First-principles data

Compound	Symmetry	Case	Method	Remark	Energy of formation [eV/atom]
Ce2GaAl4Si	Amm2, orthorhombic	-	MS0	-	-0.42
Pb3HgSTe3	R3m	-	r²SCAN	doubtful: it includes the strain energy of another functional's geometry	-0.39
ordered In0.5Al0.5Te	I4/mcm, tetragonal	initial space group I4/mcm	r²SCAN	-	-0.47
ordered AlP0.2As0.8	R-3m, rhombohedral	-	MS-PBEl	doubtful: it includes the strain energy of another functional's geometry	-0.25
In6Rh2Pt	P-3m1, trigonal	-	SevenNet-0 (machine-learned potential)	-	-0.29
HgIn4As4Se	R3m, rhombohedral	-	r²SCAN	-	-0.37
LiCu2F4	Fd-3m, cubic	-	LDA	-	-1.96
NbW2Pt2Al4	C222, orthorhombic	-	PBEsol	-	-0.20
Rh4Ru	R-3m, rhombohedral	-	PBEsol	-	0.01
Lu4Sc2CoO12	P1	-	HSE06	doubtful: it includes the strain energy of another functional's geometry	-2.90
Mg6ZnAl	Amm2, orthorhombic	-	PBEsol	-	0.00
Fr2SnH6	P-3m1, trigonal	-	SCAN	-	-0.06